First-principles data

potassium chromite (R3m, No. 160) / r²SCAN / net magnetic moment: 0.00 μB per atom
CaF2 (Pnma) / HSE / net magnetic moment: 0.00 μB per atom
Ag6 Te3 Tl1 (P63, No. 173) / GGA-PBE / net magnetic moment: 0.00 μB per atom
As2 Ba1 Cd2 (I4/mmm, No. 139) / r2SCAN+rVV10 / net magnetic moment: 0.00 μB per atom
TlCuMnS2 (Cccm) / r²SCAN / net magnetic moment: 0.00 μB per atom
Nb1 Os1 V6 (Pm-3, No. 200) / r²SCAN / net magnetic moment: 0.00 μB per atom
Ca1 Hf1 Lu2 O6 (Pc, No. 7) / r²SCAN / net magnetic moment: 0.00 μB per atom
caesium hexafluorohafnate (P-62m, No. 189) / HSEsol / net magnetic moment: 0.00 μB per atom
Ag1 Bi2 Na5 (Pmmn, No. 59) / r2SCAN+rVV10 / net magnetic moment: 0.00 μB per atom
Al3 C3 U1 (P63/mmc, No. 194) / r²SCAN (remark: the magnetic order is undecided) / net magnetic moment: 0.00 μB per atom
Cu4 Li1 Ti1 (F-43m, No. 216) / r²SCAN / net magnetic moment: 0.00 μB per atom
Li2 Mg1 S4 Sn1 (Pna21, No. 33) / r²SCAN / net magnetic moment: 0.00 μB per atom
Gd5Mn2O12 (C2/m) / GGA-PBE / net magnetic moment: 1.37 μB per atom
europium(III) hydride (Fm-3m, No. 225) / r²SCAN / net magnetic moment: 0.00 μB per atom
Cr3 K1 O4 (Pmmm, No. 47) / r2SCAN+U / net magnetic moment: 0.00 μB per atom
Cs1 Fe1 Se2 (I-4m2, No. 119) / r2SCAN+rVV10 / net magnetic moment: 0.00 μB per atom